Calculated properties

At the PBE level, the neutral Ge vacancy (site 4 of 6) in SiGe in Cm, #8 (supercell of 36 atoms) shows an average outward displacement of the defect's nearest neighbors of -0.281 Å and a greatest distance moved by any host atom of 0.498 Å. According to PBEsol, the neutral Ge vacancy in GeSi<sub>3</sub>C<sub>3</sub>Sn in P3m1, #156 (supercell of 32 atoms) has an average outward displacement of the defect's nearest neighbors of -0.418 Å and a greatest distance moved by any host atom of 0.469 Å. At the PBEsol level, the neutral Ta vacancy in ZrTaN<sub>2</sub> in P-6m2, #187 (supercell of 36 atoms) shows an average outward displacement of the defect's nearest neighbors of 0.115 Å and a greatest distance moved by any host atom of 0.135 Å. At the PBEsol level, the neutral Nb vacancy in TaNbC<sub>2</sub> in P4/mmm, #123 (supercell of 32 atoms) shows an average outward displacement of the defect's nearest neighbors of 0.006 Å and a greatest distance moved by any host atom of 0.067 Å. At the PBE level, the neutral Ga vacancy in Ti<sub>4</sub>GaC<sub>2</sub>Bi in P-6m2, #187 (supercell of 32 atoms) shows an average outward displacement of the defect's nearest neighbors of 0.006 Å and a greatest distance moved by any host atom of 0.083 Å. At the PBE level, neutral Sn on the Pb site in PbSnS<sub>2</sub> in R-3m, #166 (supercell of 28 atoms) shows an average outward displacement of the defect's nearest neighbors of -0.050 Å and a greatest distance moved by any host atom of 0.052 Å. According to LDA, the neutral Hf vacancy (site 3 of 3) in Hf<sub>5</sub>CN<sub>4</sub> in R-3m, #166 (supercell of 30 atoms) has an average outward displacement of the defect's nearest neighbors of 0.072 Å and a greatest distance moved by any host atom of 0.073 Å. At the PBE level, the neutral As vacancy in Mg<sub>2</sub>AsI in R3m, #160 (supercell of 28 atoms) shows an average outward displacement of the defect's nearest neighbors of -0.091 Å and a greatest distance moved by any host atom of 0.968 Å. At the PBEsol level, the neutral In vacancy in La<sub>2</sub>Ni<sub>2</sub>In in P4/mbm, #127 (supercell of 30 atoms) shows an average outward displacement of the defect's nearest neighbors of 0.065 Å and a greatest distance moved by any host atom of 0.314 Å. According to PBEsol, the neutral O vacancy (next to 2 Sc and 1 Sn) in Sc<sub>4</sub>SnO<sub>8</sub> in C2/m, #12 (supercell of 26 atoms) has an average outward displacement of the defect's nearest neighbors of -0.015 Å and a greatest distance moved by any host atom of 0.270 Å. At the r2SCAN level, the neutral Ir vacancy in Sr<sub>3</sub>Ir<sub>2</sub>O<sub>7</sub> in Ccce, #68 (supercell of 48 atoms) shows an average outward displacement of the defect's nearest neighbors of 0.064 Å and a greatest distance moved by any host atom of 0.648 Å. At the PBE level, the neutral Ge vacancy (site 2 of 4) in Ge<sub>4</sub>Si in C2/m, #12 (supercell of 30 atoms) shows an average outward displacement of the defect's nearest neighbors of -0.397 Å and a greatest distance moved by any host atom of 0.478 Å.